Computed values

Q: What does MACE-MPA-0 (machine-learned potential) give for SnMgCu2STe3 (space group Cm, No. 8) (remark: without LO-TO splitting)?
A: The top zone-centre optical mode is 273 cm^-1.

Q: What does PET-MAD-S 1.6 (machine-learned potential) give for SnNb2 (space group I4/mmm, No. 139) (remark: without LO-TO splitting)?
A: The top zone-centre optical mode is 192 cm^-1.

Task: estimate the SevenNet-0 (machine-learned potential) result for Mo8Al (space group C2/m) (remark: without LO-TO splitting).
Answer: top zone-centre optical mode 233 cm^-1

Q: What does PET-OMat-S (machine-learned potential) give for Sn2InNi9 (space group P-6m2, No. 187) (remark: without LO-TO splitting)?
A: The top zone-centre optical mode is 251 cm^-1.

Q: What does PET-OMat-S+D3(BJ) (machine-learned potential) give for Ga2TeSe (space group P63mc, No. 186) (-1.6% equibiaxial strain in (0001)) (remark: without LO-TO splitting)?
A: The top zone-centre optical mode is 292 cm^-1.

Q: What does MACE-MPA-0 (machine-learned potential) give for SnAg2STe2 (space group P3m1, No. 156) (remark: without LO-TO splitting)?
A: The top zone-centre optical mode is 181 cm^-1.

Task: estimate the DFT-PBEsol result for TiSSe (space group I212121, No. 24) (+2% [010] uniaxial strain) (remark: without LO-TO splitting).
Answer: top zone-centre optical mode 420 cm^-1

Task: estimate the DFT-HSE06 result for CrIrGa (space group P3m1) (remark: without LO-TO splitting).
Answer: top zone-centre optical mode 282 cm^-1

Q: What does SevenNet-l3i5 (machine-learned potential) give for GeSiO4 (space group F-43m, No. 216) (remark: without LO-TO splitting)?
A: The top zone-centre optical mode is 1111 cm^-1.

Task: estimate the SevenNet-l3i5 (machine-learned potential) result for SrCs2Te2O8 (space group R-3m, No. 166) (remark: without LO-TO splitting).
Answer: top zone-centre optical mode 809 cm^-1

Q: What does EAM (force field) give for PtAgCuAl (space group Pmmm) (remark: doubtful: it relaxed to a cell whose proportions differ from the given one's by over 8%; without LO-TO splitting)?
A: The top zone-centre optical mode is 296 cm^-1.

Q: What does MACE-MPA-0 (machine-learned potential) give for TiV2Ag2Se6 (space group P-31m, No. 162) (remark: without LO-TO splitting)?
A: The top zone-centre optical mode is 216 cm^-1.